{"formula": "CoIr2S4", "sg": "Fd-3m", "case": "double counting: following, kelvin: 600", "xc": "PBEsol+DMFT at 600 K, paramagnetic", "paramagnetic DFT+DMFT gap [eV]": 1.0, "max. long-lived local moment mz (DMFT, PM phase) [Bohr magnetons]": 2.8, "maximum DMFT instantaneous local moment √⟨m_z²⟩ [Bohr magnetons]": 2.83}
{"formula": "Ca4 Mn1 O5", "sg": "C2/m, no. 12", "case": "double counting: following, kelvin: 600", "xc": "PBEsol+DMFT at 600 K, paramagnetic", "paramagnetic DFT+DMFT gap [eV]": 4.6, "max. long-lived local moment mz (DMFT, PM phase) [Bohr magnetons]": 4.9, "maximum DMFT instantaneous local moment √⟨m_z²⟩ [Bohr magnetons]": 4.88}
{"formula": "Co3 O4", "sg": "Fd-3m, no. 227", "case": "double counting: following, kelvin: 600", "xc": "PBEsol+DMFT at 600 K, paramagnetic", "paramagnetic DFT+DMFT gap [eV]": 0.0, "max. long-lived local moment mz (DMFT, PM phase) [Bohr magnetons]": 4.8, "maximum DMFT instantaneous local moment √⟨m_z²⟩ [Bohr magnetons]": 4.82}
{"formula": "Cl3 In1 V1", "sg": "P63/mmc, no. 194", "case": "double counting: following, kelvin: 600", "xc": "PBEsol+DMFT at 600 K, paramagnetic", "paramagnetic DFT+DMFT gap [eV]": 2.2, "max. long-lived local moment mz (DMFT, PM phase) [Bohr magnetons]": 2.9, "maximum DMFT instantaneous local moment √⟨m_z²⟩ [Bohr magnetons]": 3.01}